compound  symmetry  functional  strength of the strongest infrared line in HSE06 [km/mol per formula unit]  strength per volume of all the infrared lines in HSE06 [km/mol per Å³]  share of the strongest infrared line in the strength of all, in HSE06 [%]  highest vibration at Γ, without the longitudinal shift, in HSE06 [cm⁻¹]
NiSb2O6 (nickel(II) antimonate)  No. 136  hybrid DFT (HSE06)  1926  64.38  30  816